Relaxed structures from a DFT study of N on O's site near the interface of amorphous HfO2 on amorphous InGaZn4O7

They can include metastable forms and reference structures, such as a clean host or a free molecule. Learned potentials proposed many of the starting structures, and made any amorphous part.

A periodic cell (Ga11Hf40In11NO156Zn44, charge +2, net moment 1 μB), relaxed in HSE06:
263
Lattice="11 0 0 0 11 0 0 0 26.5684" pbc="T T T"
O 4.381 8.468 0.091
O 10.911 7.152 0.548
O 2.894 6.366 0.627
In 1.54 2.537 0.926
O 6.783 8.896 0.937
O 9.692 9.533 0.852
Zn 7.388 7.026 1.087
Zn 0.172 10.768 1.102
O 1.963 9.971 1.23
Zn 5.806 1.76 1.371
O 1.116 4.473 1.45
O 6.164 5.534 1.384
Zn 2.858 8.308 1.426
O 5.132 10.903 1.445
In 7.943 10.509 1.524
O 10.898 1.566 2.031
Zn 4.415 6.021 1.996
O 7.842 1.447 2.107
Zn 3.32 0.024 2.186
Zn 10.141 7.916 2.205
O 2.66 1.837 2.501
O 8.894 4.101 2.648
Zn 5.54 9.1 2.602
Ga 9.303 2.338 2.74
O 5.438 3.133 2.652
Zn 6.915 4.312 2.739
O 8.42 7.22 2.764
O 4.181 7.794 2.853
Zn 1.45 5.16 3.187
O 3.436 5.394 3.593
O 0.106 6.504 3.645
O 7.044 9.982 3.552
Zn 0.971 1.846 3.752
In 3.753 3.206 3.774
O 10.271 9.174 3.893
O 3.987 10.536 3.998
In 9.031 5.696 4.116
Zn 5.763 0.239 4.42
O 1.723 3.528 4.408
O 9.927 1.86 4.483
Zn 8.221 8.732 4.499
O 7.108 4.842 4.641
O 2.174 8.349 4.563
Ga 3.565 6.996 4.652
Zn 10.147 10.934 4.743
Ga 0.392 7.94 4.77
O 1.276 0.295 5.094
O 4.998 2.057 5.076
Ga 2.735 10.012 5.183
Zn 6.372 3.338 5.526
O 5.059 7.381 5.648
O 8.28 7.186 5.651
O 10.045 4.952 5.841
Zn 1.042 4.681 5.896
Zn 9.558 3.058 6.098
Zn 6.519 6.129 6.082
O 8.877 10.356 6.087
O 2.408 6.086 6.219
O 6.006 10.829 6.381
O 0.085 7.914 6.568
Ga 1.181 1.336 6.66
O 7.774 2.388 6.73
Zn 5.352 8.954 6.747
Zn 4.672 1.286 6.808
Ga 7.687 0.48 6.94
O 0.473 2.991 6.902
O 5.346 4.5 6.891
O 3.293 9.477 6.884
In 9.452 6.558 7.317
O 2.843 1.096 7.402
Zn 10.2 9.549 7.379
Zn 3.697 5.287 7.506
Zn 1.98 7.659 7.558
O 0.06 0.312 7.693
O 7.622 5.513 7.969
O 6.331 8.32 8.341
In 6.555 3.661 8.441
O 5.225 2.018 8.526
Ga 2.66 10.449 8.481
O 7.688 0.243 8.745
Zn 0.629 3.88 8.714
O 10.678 5.571 8.718
O 9.382 8.373 8.739
O 3.464 6.89 8.831
O 1.421 9.107 8.816
O 2.599 4.146 8.901
Zn 3.304 2.353 9.233
Ga 0.234 0.913 9.438
Zn 4.625 8.339 9.454
Zn 5.732 0.52 9.624
In 6.744 6.454 9.595
O 4.179 10.235 9.606
O 2.036 0.772 9.826
O 10.681 2.585 9.803
In 7.7 9.334 9.791
O 5.34 4.907 10.031
In 10.92 8.934 10.296
Zn 8.243 1.352 10.42
O 7.346 3.121 10.403
O 10.105 10.864 10.374
In 3.288 5.518 10.455
Ga 10.274 5.923 10.45
O 6.079 7.995 10.831
O 8.425 6.116 10.865
O 4.055 2.086 11.064
O 0.514 7.125 11.066
O 6.9 10.974 11.088
Zn 5.55 3.356 11.374
O 8.926 8.859 11.478
In 3.313 10.982 11.543
Zn 8.425 4.265 11.616
O 10.422 4.557 11.698
Zn 10.757 2.626 11.762
O 1.577 9.822 11.939
O 3.694 6.963 11.996
O 2.308 4.624 12.099
Zn 2.041 7.973 12.173
Zn 9.404 10.62 12.225
O 9.066 1.603 12.274
Zn 2.727 2.684 12.401
Zn 8.291 7.38 12.534
Ga 5.165 7.953 12.509
O 4.692 9.726 12.585
Zn 6.342 10.783 12.931
O 1.013 1.844 12.967
Zn 0.547 5.457 13.062
O 5.131 4.008 13.19
O 6.511 7.045 13.405
O 3.721 0.916 13.481
O 8.17 4.106 13.543
Zn 3.462 5.077 13.674
Zn 1.023 10.865 13.691
O 6.519 1.609 13.781
Ga 8.241 2.276 13.83
O 1.381 7.128 13.782
Zn 6.486 5.101 13.941
O 9.524 6.659 13.887
O 10.174 9.971 13.866
Zn 10.723 8.124 14.318
O 7.12 9.594 14.286
O 2.944 3.183 14.411
O 10.904 4.276 14.624
Zn 4.049 10.239 14.616
Hf 4.788 2.208 14.684
O 4.471 8.208 14.78
O 2.153 9.728 14.919
Hf 1.109 2.703 14.982
O 9.248 1.519 15.163
Hf 9.255 5.253 15.341
Hf 8.705 10.333 15.349
Hf 2.535 7.707 15.443
O 3.073 5.748 15.472
Hf 6.474 7.849 15.505
O 0.933 0.866 15.574
O 7.242 5.901 15.592
O 4.758 0.693 16.056
O 5.075 3.749 16.081
O 8.444 8.352 16.094
O 8.128 3.762 16.211
O 0.601 7.955 16.159
O 7.521 0.435 16.581
O 10.21 10.025 16.603
O 1.791 3.317 16.799
Hf 1.263 10.312 16.852
O 5.387 6.562 17.018
O 5.854 9.1 17.017
Hf 3.372 4.584 17.14
O 9.784 6.04 17.144
Hf 8.711 2.068 17.186
O 2.839 8.774 17.24
Hf 6.55 4.693 17.334
Hf 10.047 8.07 17.435
Hf 5.84 0.057 17.678
O 10.22 3.487 17.88
O 1.872 0.738 18.081
Hf 4.455 7.936 18.155
O 10.111 1.065 18.317
O 7.239 2.851 18.343
O 2.956 6.213 18.295
Hf 0.868 2.348 18.54
O 4.901 4.269 18.549
O 0.23 9.465 18.644
O 7.662 5.811 18.769
O 8.67 8.665 18.886
O 4.758 9.853 19.011
O 7.494 0.286 19.061
O 2.411 3.752 19.133
Hf 9.618 5.015 19.114
O 5.064 1.458 19.265
O 0.365 6.973 19.336
Hf 9.383 10.611 19.552
O 5.537 7.284 19.792
Hf 1.833 5.684 19.985
Hf 7.611 7.443 20.044
Hf 4.166 3.182 20.09
Hf 7.251 1.969 20.317
O 8.711 3.611 20.333
O 0.131 4.475 20.337
Hf 1.1 8.781 20.295
O 0.639 1.95 20.561
O 2.443 10.293 20.608
Hf 4.393 10.929 20.61
O 2.745 7.534 20.691
O 9.122 6.433 20.821
O 9.05 1.154 20.871
O 10.948 10.403 21.024
O 5.876 3.335 21.159
O 3.335 1.645 21.289
O 3.369 4.91 21.283
O 8.458 9.52 21.302
O 6.22 0.436 21.469
Hf 10.05 2.812 21.592
Hf 4.701 7.218 21.66
O 4.833 9.292 21.818
Hf 1.58 0.688 21.858
O 6.799 7.748 21.999
O 0.058 8.252 22.09
O 1.14 6.033 22.283
Hf 6.78 9.785 22.452
Hf 10.011 6.547 22.608
O 7.95 2.537 22.702
O 5.791 5.755 22.772
Hf 9.93 10.042 22.809
O 0.859 3.358 22.946
O 10.734 1.04 23.011
O 9.484 4.572 23.023
Hf 6.289 3.768 23.08
Hf 2.411 4.584 23.086
O 1.835 9.823 23.118
N 8.286 5.167 23.173
O 3.61 7.298 23.378
Hf 1.638 7.796 23.445
O 4.157 3.705 23.638
O 8.915 8.056 23.622
O 8.179 10.769 23.605
O 2.207 1.185 23.868
O 5.782 1.823 23.98
Hf 7.036 6.978 24.063
O 6.21 8.865 24.385
O 0.012 6.87 24.532
Hf 7.732 1.485 24.55
Hf 0.427 2.286 24.652
O 10.779 9.687 24.695
O 2.302 5.72 24.758
Hf 3.976 2.076 24.873
Hf 1.967 10.424 25.081
O 7.241 3.664 25.175
O 9.5 2.053 25.251
O 5.609 6.132 25.326
O 2.175 8.404 25.3
O 3.918 0.006 25.42
Hf 3.842 7.005 25.454
O 2.2 3.085 25.586
Zn 9.022 4.022 25.557
O 10.858 4.185 25.618
Hf 9.852 8.148 25.649
O 8.211 6.941 25.825
O 7.099 0.339 26.147
O 0.912 0.852 26.144
Hf 5.575 9.957 26.124
Zn 5.858 4.41 26.369
Hf 1.013 5.65 26.382
O 4.843 2.752 26.512

A periodic cell (Ga11Hf40In11NO156Zn44, charge +1), relaxed in HSE06:
263
Lattice="11 0 0 0 11 0 0 0 26.5684" pbc="T T T"
O 4.492 8.501 0.081
In 2.446 2.655 0.585
O 2.984 6.361 0.572
O 10.97 7.061 0.589
O 6.829 8.935 0.9
O 9.728 9.474 0.909
Zn 7.359 7.031 1.077
O 1.92 9.913 1.113
Zn 0.178 10.835 1.088
O 1.415 4.326 1.258
O 6.141 5.489 1.286
Zn 2.888 8.284 1.333
Zn 5.828 1.655 1.438
O 5.1 10.855 1.466
In 8.006 10.479 1.635
Zn 4.418 5.981 1.992
Zn 3.276 10.929 2.144
Zn 10.126 7.881 2.22
O 10.557 1.103 2.389
O 7.629 1.349 2.437
O 2.649 1.778 2.428
O 5.285 3.206 2.428
Zn 5.554 9.037 2.492
O 8.838 4.002 2.686
Zn 6.862 4.278 2.683
O 8.42 7.119 2.724
O 4.163 7.769 2.824
Ga 9.147 2.232 2.957
Zn 1.438 5.07 3.034
Zn 0.955 1.819 3.54
O 3.418 5.356 3.57
O 0.127 6.401 3.641
O 7.009 9.855 3.577
In 3.724 3.169 3.756
O 10.235 9.084 3.933
O 3.928 10.567 3.993
In 8.991 5.643 4.1
O 1.664 3.47 4.314
Zn 5.752 0.158 4.377
O 2.149 8.341 4.539
O 7.023 4.84 4.582
Ga 3.528 6.977 4.616
Zn 8.222 8.754 4.61
Zn 10.164 10.949 4.618
O 9.799 1.89 4.686
Ga 0.389 7.86 4.762
O 1.24 0.299 5.038
O 5.02 2.071 5.006
Ga 2.686 10.014 5.165
Zn 6.369 3.347 5.545
O 5 7.374 5.649
O 8.233 7.149 5.664
Zn 1.009 4.668 5.799
O 10.004 4.962 5.854
Zn 6.469 6.136 6.039
O 8.848 10.362 6.026
Zn 9.529 3.085 6.198
O 2.371 6.064 6.153
O 5.971 10.831 6.365
Ga 1.146 1.358 6.581
O 0.075 7.905 6.569
Zn 4.652 1.306 6.753
O 7.711 2.416 6.801
Zn 5.269 8.932 6.793
Ga 7.663 0.483 6.904
O 0.499 3.03 6.905
O 5.333 4.516 6.893
O 3.239 9.469 6.873
O 2.819 1.095 7.323
In 9.429 6.553 7.313
Zn 10.174 9.575 7.303
Zn 3.674 5.327 7.457
Zn 1.971 7.691 7.535
O 0.033 0.343 7.652
O 7.617 5.514 8.003
In 6.54 3.675 8.449
O 6.234 8.328 8.393
O 5.181 2.038 8.502
Ga 2.651 10.483 8.46
O 7.663 0.247 8.715
Zn 0.637 3.922 8.694
O 10.674 5.607 8.726
O 3.437 6.901 8.746
O 9.327 8.418 8.69
O 1.405 9.148 8.821
O 2.594 4.184 8.921
Zn 3.294 2.389 9.215
Ga 0.233 0.958 9.388
Zn 5.73 0.526 9.563
In 6.735 6.498 9.597
Zn 4.536 8.322 9.634
O 4.162 10.263 9.613
O 2.037 0.834 9.774
O 10.674 2.625 9.789
In 7.654 9.365 9.798
O 5.337 4.958 10.065
In 10.834 8.957 10.199
O 10.103 10.924 10.347
Zn 8.247 1.375 10.413
O 7.34 3.146 10.418
In 3.286 5.583 10.424
Ga 10.283 5.954 10.459
O 8.438 6.135 10.87
O 6.208 8.057 10.896
O 6.889 0.041 11.07
O 4.026 2.168 11.073
O 0.487 7.203 11.052
Zn 5.545 3.405 11.391
In 3.342 0.071 11.542
O 8.95 8.912 11.462
Zn 8.449 4.29 11.612
O 3.711 7.365 11.56
Zn 10.768 2.652 11.744
O 10.476 4.599 11.708
O 1.605 9.979 11.997
Zn 2.003 8.103 12.096
O 2.434 4.781 12.187
Zn 9.477 10.659 12.215
O 9.085 1.635 12.281
Zn 2.74 2.774 12.432
Zn 8.278 7.426 12.506
Ga 5.165 8.043 12.533
O 4.738 9.834 12.609
Zn 6.4 10.85 12.928
O 1.026 1.952 12.992
Zn 0.613 5.502 13.06
O 5.159 4.038 13.236
O 6.5 7.06 13.398
O 3.747 1.004 13.496
O 8.211 4.144 13.546
O 1.442 7.204 13.721
Zn 1.06 10.94 13.72
O 6.557 1.65 13.818
Ga 8.279 2.316 13.845
Zn 3.505 5.035 13.856
O 9.516 6.719 13.892
O 10.204 10.02 13.875
Zn 6.53 5.133 13.956
Zn 10.745 8.162 14.281
O 7.162 9.617 14.271
O 2.954 3.212 14.457
O 10.949 4.358 14.641
Zn 4.076 10.302 14.592
Hf 4.821 2.249 14.722
O 4.481 8.189 14.667
Hf 1.113 2.755 15.025
O 2.203 9.796 14.959
O 9.29 1.568 15.181
Hf 9.281 5.303 15.351
Hf 2.546 7.761 15.416
Hf 8.732 10.378 15.354
Hf 6.497 7.884 15.484
O 0.948 0.907 15.598
O 3.049 5.803 15.578
O 7.27 5.947 15.606
O 4.784 0.719 16.064
O 5.076 3.801 16.121
O 0.603 7.978 16.121
O 8.443 8.407 16.12
O 8.159 3.805 16.226
O 7.541 0.476 16.575
O 10.234 10.058 16.61
O 1.815 3.362 16.832
Hf 1.29 10.332 16.874
O 5.4 6.577 17.025
O 5.839 9.131 16.965
Hf 8.74 2.105 17.214
O 9.808 6.081 17.156
O 2.866 8.746 17.232
Hf 3.392 4.643 17.258
Hf 6.587 4.729 17.378
Hf 10.048 8.111 17.421
Hf 5.864 0.084 17.686
O 10.236 3.52 17.915
O 1.916 0.75 18.085
Hf 4.492 7.942 18.162
O 10.143 1.073 18.325
O 7.26 2.882 18.349
Hf 0.891 2.357 18.544
O 3.036 6.25 18.487
O 4.941 4.291 18.597
O 0.289 9.414 18.641
O 7.704 5.862 18.81
O 8.735 8.679 18.947
O 4.777 9.864 18.993
O 7.532 0.313 19.056
O 5.07 1.465 19.241
O 2.445 3.766 19.155
Hf 9.649 5.075 19.162
O 0.386 6.875 19.435
Hf 9.398 10.634 19.609
O 5.6 7.384 19.827
Hf 4.199 3.176 20.137
Hf 1.859 5.605 20.162
Hf 7.672 7.516 20.164
Hf 7.281 2.003 20.336
Hf 1.095 8.722 20.339
O 8.734 3.637 20.356
O 0.155 4.397 20.369
O 0.685 1.873 20.528
O 2.461 10.237 20.632
Hf 4.405 10.944 20.594
O 9.084 1.198 20.882
O 9.112 6.415 20.931
O 2.706 7.49 20.952
O 5.934 3.398 21.112
O 10.957 10.335 21.055
O 3.358 1.61 21.314
O 6.232 0.49 21.423
O 3.373 4.733 21.389
O 8.467 9.596 21.375
Hf 10.147 2.82 21.55
Hf 4.775 7.359 21.704
Hf 1.58 0.625 21.878
O 4.841 9.401 21.881
O 6.84 7.908 22.086
O 0.097 8.105 22.089
O 1.203 5.832 22.381
O 5.868 5.846 22.633
Hf 6.759 9.958 22.604
Hf 10.086 6.391 22.71
O 7.753 2.443 22.753
O 0.956 3.172 22.858
O 9.603 4.423 22.94
Hf 10.004 9.925 22.883
Hf 6.404 3.949 23.02
O 10.77 0.972 23.054
Hf 2.521 4.336 23.238
O 1.669 9.729 23.155
O 3.787 7.442 23.446
Hf 1.768 7.668 23.39
O 4.452 3.384 23.509
N 8.441 5.103 23.557
O 9.03 8.013 23.672
O 8.316 10.728 23.721
O 2.312 1 23.846
Hf 7.155 7 24.071
O 5.761 0.573 24.198
O 6.278 8.809 24.468
Hf 7.712 1.439 24.625
Hf 4.093 1.709 24.63
O 0.116 6.856 24.569
Hf 0.417 2.273 24.66
O 2.465 5.746 24.694
O 10.757 9.755 24.889
O 2.337 3.154 25.096
O 6.839 3.312 25.072
O 9.455 2.177 25.224
Zn 9.016 4.143 25.208
O 5.684 5.996 25.213
Hf 1.871 10.324 25.163
O 2.21 8.332 25.292
O 10.954 4.197 25.499
Hf 3.999 7.048 25.451
O 3.756 10.903 25.647
Hf 9.913 8.111 25.732
O 8.239 6.992 25.881
Hf 5.63 10.078 26.055
O 1.056 1.046 26.221
Zn 5.732 4.282 26.339
Hf 1.095 5.647 26.283
O 7.195 0.452 26.398
O 4.511 2.562 26.453

A periodic cell (Ga11Hf40In11NO156Zn44, net moment 1 μB), relaxed in HSE06:
263
Lattice="11 0 0 0 11 0 0 0 26.5684" pbc="T T T"
O 4.436 8.54 0.105
In 2.404 2.662 0.572
O 2.955 6.402 0.594
O 10.929 7.071 0.608
O 6.777 8.973 0.944
O 9.696 9.505 0.922
Zn 7.323 7.079 1.126
Zn 0.152 10.858 1.066
O 1.885 9.937 1.184
O 1.416 4.346 1.277
O 6.137 5.507 1.307
Zn 5.798 1.701 1.431
Zn 2.859 8.313 1.363
O 5.087 10.898 1.517
In 7.973 10.521 1.627
Zn 4.403 6.003 1.988
Zn 10.111 7.921 2.218
Zn 3.256 10.962 2.158
O 10.563 1.171 2.343
O 7.62 1.391 2.438
O 2.626 1.808 2.433
O 5.292 3.23 2.478
Zn 5.516 9.09 2.523
O 8.841 4.036 2.71
Zn 6.864 4.301 2.699
O 8.4 7.18 2.785
O 4.156 7.784 2.848
Ga 9.149 2.26 2.939
Zn 1.431 5.087 3.049
Zn 0.936 1.839 3.546
O 3.408 5.376 3.581
O 7.001 9.893 3.597
O 0.116 6.412 3.662
In 3.707 3.185 3.76
O 10.234 9.104 3.942
O 3.921 10.583 4.013
In 8.994 5.659 4.12
O 1.654 3.487 4.334
Zn 5.744 0.192 4.386
Zn 8.204 8.712 4.536
O 7.026 4.859 4.604
Ga 3.531 6.997 4.619
O 2.143 8.352 4.559
Zn 10.142 10.957 4.643
O 9.807 1.901 4.673
Ga 0.381 7.877 4.772
O 1.231 0.31 5.049
O 5.003 2.086 5.024
Ga 2.677 10.027 5.178
Zn 6.356 3.361 5.545
O 8.232 7.165 5.682
O 4.995 7.385 5.67
Zn 1.005 4.681 5.815
O 10.001 4.97 5.874
O 8.848 10.385 6.049
Zn 6.47 6.151 6.058
Zn 9.525 3.088 6.193
O 2.364 6.077 6.174
O 5.963 10.844 6.381
Ga 1.143 1.364 6.592
O 0.07 7.919 6.58
Zn 4.646 1.315 6.767
O 7.708 2.428 6.803
Zn 5.27 8.947 6.807
Ga 7.655 0.493 6.916
O 0.49 3.033 6.915
O 5.332 4.528 6.904
O 3.235 9.481 6.886
O 2.815 1.107 7.34
In 9.429 6.567 7.326
Zn 10.157 9.584 7.312
Zn 3.674 5.34 7.464
Zn 1.972 7.701 7.544
O 0.046 0.341 7.669
O 7.616 5.527 8.015
O 6.233 8.339 8.408
O 5.185 2.048 8.511
In 6.544 3.685 8.454
Ga 2.65 10.49 8.475
O 7.662 0.258 8.728
Zn 0.636 3.927 8.701
O 10.676 5.614 8.732
O 9.328 8.426 8.707
O 3.443 6.911 8.759
O 1.414 9.149 8.841
O 2.593 4.19 8.926
Zn 3.296 2.397 9.222
Ga 0.236 0.963 9.402
Zn 5.733 0.539 9.579
In 6.736 6.508 9.612
O 4.166 10.273 9.622
Zn 4.54 8.331 9.661
O 2.04 0.842 9.79
O 10.67 2.63 9.794
In 7.655 9.373 9.816
O 5.341 4.964 10.069
In 10.842 8.968 10.217
Zn 8.255 1.381 10.425
O 7.347 3.153 10.42
In 3.291 5.59 10.428
O 10.104 10.933 10.36
Ga 10.286 5.961 10.465
O 8.443 6.142 10.877
O 6.214 8.064 10.914
O 6.896 0.049 11.082
O 4.039 2.173 11.073
O 0.493 7.206 11.056
Zn 5.555 3.411 11.396
O 8.958 8.918 11.475
In 3.35 0.074 11.554
Zn 8.452 4.297 11.62
O 3.725 7.371 11.57
O 10.48 4.602 11.707
Zn 10.767 2.657 11.752
O 1.608 9.976 11.99
Zn 2.012 8.102 12.103
O 2.437 4.783 12.178
Zn 9.479 10.663 12.235
O 9.088 1.638 12.293
Zn 2.747 2.775 12.427
Zn 8.291 7.431 12.521
Ga 5.17 8.045 12.569
O 4.753 9.842 12.612
Zn 6.415 10.853 12.944
O 1.036 1.946 12.977
Zn 0.61 5.509 13.066
O 5.169 4.049 13.232
O 6.523 7.059 13.407
O 3.752 1.006 13.494
O 8.213 4.143 13.546
O 1.456 7.2 13.722
Zn 1.071 10.931 13.722
O 6.563 1.659 13.821
Zn 3.51 5.037 13.845
Ga 8.287 2.318 13.865
O 9.54 6.71 13.89
O 10.218 10.012 13.883
Zn 6.535 5.132 13.98
Zn 10.759 8.155 14.303
O 7.193 9.622 14.277
O 2.959 3.211 14.44
O 10.954 4.344 14.624
O 4.506 8.187 14.646
Zn 4.091 10.309 14.6
Hf 4.828 2.258 14.725
O 2.221 9.786 14.945
Hf 1.118 2.744 15.015
O 9.311 1.567 15.187
Hf 9.292 5.29 15.352
Hf 2.57 7.757 15.418
Hf 8.759 10.374 15.378
Hf 6.526 7.888 15.501
O 0.965 0.894 15.58
O 3.072 5.802 15.563
O 7.293 5.952 15.614
O 4.794 0.721 16.056
O 5.087 3.802 16.111
O 0.631 7.961 16.125
O 8.469 8.405 16.134
O 8.155 3.797 16.213
O 7.555 0.479 16.576
O 10.267 10.043 16.624
O 1.828 3.368 16.803
Hf 1.323 10.326 16.879
O 5.421 6.596 17.019
O 5.86 9.141 16.966
O 9.829 6.074 17.137
Hf 8.743 2.114 17.232
Hf 3.415 4.639 17.245
O 2.905 8.754 17.211
Hf 6.619 4.751 17.407
Hf 10.09 8.096 17.45
Hf 5.876 0.102 17.693
O 10.243 3.524 17.881
O 1.939 0.766 18.053
Hf 4.518 7.951 18.171
O 10.149 1.073 18.324
O 7.278 2.909 18.366
Hf 0.906 2.373 18.521
O 3.041 6.259 18.458
O 4.962 4.316 18.585
O 0.36 9.392 18.634
O 7.733 5.878 18.798
O 8.779 8.683 18.963
O 4.775 9.881 18.976
O 7.539 0.343 19.058
O 2.483 3.764 19.114
O 5.083 1.478 19.22
Hf 9.671 5.101 19.15
O 0.324 6.842 19.4
Hf 9.391 10.653 19.621
O 5.633 7.422 19.844
Hf 4.223 3.186 20.132
Hf 1.872 5.601 20.128
Hf 7.698 7.58 20.244
O 8.787 3.63 20.346
O 0.218 4.346 20.283
Hf 7.298 2.029 20.377
Hf 1.075 8.716 20.369
O 0.72 1.81 20.467
O 2.45 10.232 20.64
Hf 4.397 10.955 20.582
O 9.079 1.181 20.918
O 2.69 7.488 20.895
O 9.077 6.369 20.97
O 5.952 3.447 21.097
O 10.927 10.304 21.065
O 3.373 1.616 21.268
O 3.383 4.763 21.342
O 8.414 9.542 21.348
O 6.221 0.501 21.418
Hf 10.237 2.811 21.491
Hf 4.731 7.371 21.704
Hf 1.598 0.64 21.891
O 4.815 9.421 21.875
O 6.799 7.915 22.144
O 0.035 8.028 22.099
O 1.216 5.806 22.367
Hf 6.707 9.979 22.636
O 7.699 2.465 22.744
O 5.73 5.872 22.656
O 1.196 3.002 22.755
Hf 10.013 6.244 22.761
O 10.01 4.228 22.941
Hf 9.991 9.882 22.893
O 10.796 0.963 23.048
Hf 6.39 4 23.043
O 1.582 9.704 23.14
Hf 2.565 4.344 23.21
O 4.419 3.38 23.444
O 3.708 7.496 23.438
Hf 1.681 7.634 23.408
N 8.196 5.277 23.729
O 9.003 8.019 23.702
O 8.306 10.744 23.692
O 2.411 0.927 23.828
Hf 7.083 7.045 24.124
O 5.745 0.529 24.186
O 6.178 8.867 24.498
Hf 7.692 1.467 24.599
Hf 0.444 2.283 24.601
O 0.061 6.806 24.594
Hf 4.139 1.748 24.654
O 2.451 5.747 24.714
Zn 9.199 4.162 24.919
O 10.731 9.765 24.899
O 6.612 3.202 25.012
O 2.374 3.111 25.076
Hf 1.866 10.342 25.131
O 9.444 2.214 25.163
O 5.612 6.031 25.259
O 2.138 8.34 25.309
Hf 3.944 7.103 25.447
O 0.054 4.159 25.512
Hf 9.879 8.126 25.733
O 3.731 10.955 25.716
O 8.164 7.127 25.938
Hf 5.592 10.113 26.079
O 1.02 1.042 26.168
Zn 5.73 4.317 26.334
Hf 1.091 5.674 26.306
O 7.168 0.484 26.396
O 4.482 2.59 26.514
